{"compound": "HfMgB4", "space_group": "Immm", "method": "DFT (r2SCAN)", "remark": "doubtful: it includes the strain energy of another functional's geometry", "energy of mixing ΔE_mix (reference states: MgB2 and HfB2, both in space group P6/mmm) [meV per atom]": 55.40}
{"compound": "TaWS4", "space_group": "Cm", "system": "two-dimensional crystal, 1 layer", "method": "DFT (PBE)", "valence band maximum below the vacuum level [eV]": 5.68}
{"compound": "MnP-type WP", "method": "DFT (r2SCAN)", "E_form [eV atom⁻¹]": -0.38}
{"compound": "ordered Hg0.5Zn0.5Se", "space_group": "R3m", "system": "(11-20) surface plane, 8.3 Å film", "method": "hybrid DFT (HSE06)", "electron affinity (EA) [eV]": 4.19}